compound  symmetry  system  functional  remark  result
In4PAs2Sb  No. 160  neutral P antisite on the Sb site (P_Sb), 32-atom simulation cell  PBEsol  -  mean outward shift of the defect site's first shell of neighbours -0.179 Å; largest shift of a host atom 0.219 Å
VPt2Se6  No. 12  2D sheet, N = 2 layers  PBE+D3(BJ)  doubtful: the cells may differ in a second way, such as a distortion that only some of them made, so their differences needn't come from the stated change  electron affinity 4.8 eV
Cd2AsCl  R3m  (11-20) surface, 8.8 Å film  PBE+D3(BJ)  -  electron affinity 4.3 eV
CdZnSeTe  R3m  (11-20) surface, 8.6 Å film  WC  -  electron affinity 4.1 eV
Bi2Te2Se  -  2D sheet  LDA  doubtful  ionization potential 5.6 eV
MgZn3O4  R-3m  (11-20) surface, 6.1 Å film  rigid-ion Morse (force field)  -  surface energy 1.9 J/m²
GaAlNP  No. 25  Se-for-P substitution (Se_P), 1/8 substitution  LDA  -  density of states within about 0.4 eV of the Fermi level 0.072 states/eV per atom
RuCu4Al10  No. 166  Cd-for-Al substitution (Cd_Al) (site 5 of 5), 3.33% Cd doping  PBE  -  density of states within about 0.4 eV of the Fermi level 0.346 states/eV per atom
ZrSn2S4Se2  No. 8  -  rev-vdW-DF2  -  calculated band gap 0.5 eV
Sb2Te3  No. 166  2D sheet, N = 2 layers  HSE06  -  electron affinity 4.3 eV
In6PAs3Sb2  No. 156  neutral missing In atom (v_In) (site 5 of 6), 36-atom simulation cell  PBE  doubtful: the moment doesn't fit the electron count, so bands are partly filled on this k-mesh  net spin moment of the cell 0.742 μB; largest spin moment on one atom 0.052 μB
CdI2-type MgBr2  -  Te-for-Br substitution (Te_Br), 1-in-18 doping, with -0.5% equibiaxial strain parallel to (0001)  PBE+D3(BJ)  -  lattice constant a 3.795 Å; lattice constant c 6.389 Å; mean distance from the doped site to its 3 nearest neighbours 2.892 Å; change in volume per atom 1.687 %